With VASP (PBEsol) with Borisov's relation, we obtain for Cu–0.15% Y with a grain size of 60 nm and Σ5(100) twist grain boundaries an activation energy of the metal in the covered boundary of 1.47 eV, a solute left in the grains of 0.031 at%, a segregation energy of -1.55 eV and a log10 of the lifetime in hours of 6.43. Calculations on the (100) surface of AgGaSnS4 (I-4) with band alignment in G0W0 (on r2SCAN's bands) yield an ionisation energy by G0W0 of 7.88 eV and an electron affinity by G0W0 at the most stable face of 5.14 eV.